Calculations on an In atom (neighbours O at 2.07, 2.07, 2.07, 2.11 and 2.34 Å; nearest metal Ga at 3.09 Å) in amorphous oxide of In and Ga in the atomic ratio 2:1 (sample 6, generated by quenching, no defect introduced) with LAK ΔSCF on r²SCAN geometries (remark: not checked against measurements; a learned potential made the glass) yield a core-level In 3d binding-energy shift (relative to its element's mean in the defect-free film) of -0.03 eV.